compound & case & method & remark & result \\
\hline
a-Si₃N₄ with an areal density of 4.3 per nm² for NH₂ and 4.3 per nm² for NH & bis(2,4-dimethylpentadienyl)ruthenium adsorbed on a full inhibitor layer of acetic acid (bound by AcOH + NH2* → C2H3O2* + NH3; 4.3 per nm²), in-plane cell area 1.16 nm² & transition-state theory on r²SCAN+rVV10 & not checked against measurements; one patch of a glass that a learned potential made; the slab has a lower form; with estimated vibrations & Arrhenius activation energy of molecular desorption (250 °C) 0.70 eV; log10 of the prefactor of molecular desorption in s⁻¹ (250 °C) 18.9; log10 of the rate constant of molecular desorption in s⁻¹ (150 °C) 10.6; log10 of the rate constant of molecular desorption in s⁻¹ (250 °C) 12.2 \\
OH-terminated amorphous SiO₂ (4.1 OH nm⁻²) & bis(cyclopentadienyl)ruthenium adsorbed on a full inhibitor layer of bis(dimethylamino)dimethylsilane (bound by SiMe2(NMe2)2 + H* → SiC4H12N* + C2H7N; 2.1 per nm²), in-plane cell area 1.45 nm² & transition-state theory on HSE06-D3(BJ)//r²SCAN+rVV10 & not checked against measurements; one patch of a glass that a learned potential made; the slab has a lower form; with estimated vibrations & Arrhenius activation energy of molecular desorption (250 °C) 0.66 eV; log10 of the rate constant of molecular desorption in s⁻¹ (150 °C) 8.4; log10 of the rate constant of molecular desorption in s⁻¹ (250 °C) 9.9; log10 of the rate constant of molecular desorption in s⁻¹ (350 °C) 10.9 \\
bare ruthenium(0001) & HfCl4 adsorbed on a full inhibitor layer of C6H6 (bound by C6H6 → C6H6*; 2.5 per nm²), less one molecule per cell,, in-plane cell area 1.57 nm² & transition-state theory on r²SCAN+rVV10 & not checked against measurements; the inhibitors move aside, over an unknown barrier; with estimated vibrations & Arrhenius activation energy of molecular desorption (250 °C) 2.69 eV; log10 of the prefactor of molecular desorption in s⁻¹ (250 °C) 17.0; log10 of the rate constant of molecular desorption in s⁻¹ (150 °C) -15.1; log10 of the rate constant of molecular desorption in s⁻¹ (250 °C) -9.0; log10 of the rate constant of molecular desorption in s⁻¹ (350 °C) -4.8 \\
clean (100) surface of TiN & TiCl4 adsorbed on a full inhibitor layer of butanethiol (bound by BuSH → C4H9S* + ½ H2; 5.6 per nm²), less one molecule per cell,, in-plane cell area 1.78 nm² & transition-state theory on r²SCAN+rVV10 & not checked against measurements; its electronic state is in doubt; the reference layer relaxed to a lower form; with estimated vibrations & Arrhenius activation energy of molecular desorption (250 °C) 0.35 eV; log10 of the prefactor of molecular desorption in s⁻¹ (250 °C) 16.2; log10 of the rate constant of molecular desorption in s⁻¹ (150 °C) 12.0; log10 of the rate constant of molecular desorption in s⁻¹ (250 °C) 12.9 \\
OH-terminated amorphous HfO₂ (6.7 OH nm⁻²) & HfI4 adsorbed on a full inhibitor layer of bis(dimethylamino)dimethylsilane (bound by SiMe2(NMe2)2 + H* → SiC4H12N* + C2H7N; 1.7 per nm²), less one molecule per cell,, in-plane cell area 1.19 nm² & transition-state theory on r²SCAN+rVV10 & not checked against measurements; one patch of a glass that a learned potential made; with estimated vibrations & Arrhenius activation energy of molecular desorption (250 °C) 1.26 eV; log10 of the prefactor of molecular desorption in s⁻¹ (250 °C) 19.2; log10 of the rate constant of molecular desorption in s⁻¹ (150 °C) 4.2; log10 of the rate constant of molecular desorption in s⁻¹ (250 °C) 7.1; log10 of the rate constant of molecular desorption in s⁻¹ (350 °C) 9.0 \\
OH-terminated amorphous Al₂O₃ (7.2 OH nm⁻²) & Mo(CO)6 adsorbed on a full inhibitor layer of 1,3-dimethylimidazol-2-ylidene (bound by IMe → IMe*; 0.9 per nm²), in-plane cell area 1.11 nm² & transition-state theory on rev-vdW-DF2//r²SCAN+rVV10 & not checked against measurements; one patch of a glass that a learned potential made; the slab has a lower form; with estimated vibrations & Arrhenius activation energy of molecular desorption (250 °C) 0.57 eV; log10 of the rate constant of molecular desorption in s⁻¹ (150 °C) 9.6; log10 of the rate constant of molecular desorption in s⁻¹ (250 °C) 10.9; log10 of the rate constant of molecular desorption in s⁻¹ (350 °C) 11.8 \\
bare molybdenum(110) & Mo(CO)6 adsorbed on a full inhibitor layer of acetylacetone (enol) (bound by Hacac → C5H7O2* + ½ H2; 3.3 per nm²), in-plane cell area 1.54 nm² & transition-state theory on optB88-vdW//r²SCAN+rVV10 & not checked against measurements; with estimated vibrations & Arrhenius activation energy of molecular desorption (250 °C) 0.46 eV; log10 of the rate constant of molecular desorption in s⁻¹ (150 °C) 10.9; log10 of the rate constant of molecular desorption in s⁻¹ (250 °C) 12.0; log10 of the rate constant of molecular desorption in s⁻¹ (350 °C) 12.7 \\
bare tungsten(110) & Si2Cl6 adsorbed, in-plane cell area 1.13 nm² & transition-state theory on r²SCAN+rVV10 & a lower, reacted state exists & Arrhenius activation energy of molecular desorption (250 °C) 0.76 eV; log10 of the prefactor of molecular desorption in s⁻¹ (250 °C) 17.1; log10 of the rate constant of molecular desorption in s⁻¹ (150 °C) 7.9; log10 of the rate constant of molecular desorption in s⁻¹ (250 °C) 9.7; log10 of the rate constant of molecular desorption in s⁻¹ (350 °C) 10.9; log10 of the rate constant of molecular desorption in s⁻¹ (450 °C) 11.7 \\
amorphous WO3 with 4.1 OH per nm² (a model of tungsten's native oxide) & pyridine adsorbed, 1.46 nm² cell & transition-state theory on rev-vdW-DF2//r²SCAN+rVV10 & not checked against measurements; one patch of a glass that a learned potential made & Arrhenius activation energy of molecular desorption (250 °C) 0.96 eV; log10 of the rate constant of molecular desorption in s⁻¹ (150 °C) 5.8; log10 of the rate constant of molecular desorption in s⁻¹ (250 °C) 8.0; log10 of the rate constant of molecular desorption in s⁻¹ (350 °C) 9.5; log10 of the rate constant of molecular desorption in s⁻¹ (450 °C) 10.6 \\
bare C54-TiSi2(001) & HfCl4 adsorbed on a full inhibitor layer of (dimethylamino)trimethylsilane (bound by SiMe3(NMe2) → SiC3H9* + C2H6N*; 1.3 per nm²), less one molecule per cell,, 1.57 nm² cell & transition-state theory on r²SCAN+rVV10 & not checked against measurements; the slab has a lower form; with estimated vibrations & Arrhenius activation energy of molecular desorption (250 °C) 3.73 eV; log10 of the prefactor of molecular desorption in s⁻¹ (250 °C) 17.6; log10 of the rate constant of molecular desorption in s⁻¹ (150 °C) -26.8; log10 of the rate constant of molecular desorption in s⁻¹ (250 °C) -18.3; log10 of the rate constant of molecular desorption in s⁻¹ (350 °C) -12.6 \\
bare copper(111) & RuO4 adsorbed on a full inhibitor layer of 1-hexyne (bound by BuCCH → C6H9* + ½ H2; 6.1 per nm²), less one molecule per cell,, in-plane cell area 1.48 nm² & transition-state theory on rev-vdW-DF2//r²SCAN+rVV10 & not checked against measurements; the inhibitors move aside, over an unknown barrier; with estimated vibrations & Arrhenius activation energy of molecular desorption (250 °C) 2.67 eV; log10 of the rate constant of molecular desorption in s⁻¹ (150 °C) -14.8; log10 of the rate constant of molecular desorption in s⁻¹ (250 °C) -8.7; log10 of the rate constant of molecular desorption in s⁻¹ (350 °C) -4.6 \\